delafossite cuprous ferrite, start: r²SCAN+U / spin-polarised G0W0@r²SCAN+U (with r²SCAN+U's spin-orbit coupling added) / energy of the lowest empty d state above the CBM (G0W0 on r2SCAN+U, with SOC) 0.00 eV